Task: estimate the r²SCAN result for an Ag atom occupying a Zn lattice site (site 2 of 3) in orthorhombic Sr2AuZn4Sn3 (C222, No. 21) (1 in 12).
Answer: lattice constant a 6.376 Å, b-axis lattice constant 6.396 Å, lattice parameter c 11.37 Å, ⟨dNN⟩ (dopant site, 4-fold coordination) 2.790 Å and change in average atomic volume 0.641 %

Q: What does r²SCAN give for Bi substituting for Sb (site 1 of 5) in Ga5Al2As2Sb5 (P1) (1 in 10)?
A: The lattice constant a is 4.270 Å, the b-axis lattice constant is 6.005 Å, the lattice parameter c is 15.39 Å, the ⟨dNN⟩ (dopant site, 4-fold coordination) is 2.708 Å and the change in average atomic volume is 0.715 %.

Q: What does r²SCAN give for a neutral C vacancy (site 1 of 2) in Nb3AlC2N2 (P3m1) (32-atom cell)?
A: The average outward displacement of the defect's nearest neighbors is -0.152 Å and the largest displacement of a host atom is 0.231 Å.

Task: estimate the r²SCAN result for tetragonal Cu9ZnGa2 (P4/mmm, No. 123).
Answer: mean density of states in a window of roughly ±0.4 eV centred on EF 0.275 states/eV per atom

Q: What does r²SCAN give for an Au atom occupying a Ni lattice site in monoclinic HNiOCl (Cm, No. 8) (1 in 9) (remark: doubtful: it includes the strain energy of another functional's geometry)?
A: The energy of substitution is 3.36 eV.

Q: What does HISS+SOC give for a 2D sheet of monoclinic GaBNP (C2/m, No. 12) (5 layers)?
A: The electron affinity (EA) is 3.67 eV.

Q: What does r²SCAN+D3(BJ)+SOC give for a neutral vacancy on the Rh sublattice (6-fold site) in monoclinic Ba3Rh7B2 (C2/m, No. 12) (36-atom cell, from the pure elements) (remark: doubtful: it includes the strain energy of another functional's geometry)?
A: The energy of formation is 1.41 eV.

Q: What does PET-OMat-S (machine-learned potential) give for monoclinic Rh4Ni (C2/m, No. 12)?
A: The bulk modulus B is 232 GPa.